Calculated properties

crystal & theory & shortest interatomic distance to O at the equilibrium adsorption site (lowest in energy) [angstrom] & vertical distance above the outermost atom of the clean surface, at the minimum-energy site [angstrom] & Bader partial charge at the energetically preferred site [e] & adatom spin moment magnitude (Hirshfeld) at the preferred adsorption site [μ_B] \\
\hline
a single Al adatom on bare monoclinic HfO2(-111) & r2SCAN+rVV10 & 1.91 & 0.82 & 0.88 & 0.52 \\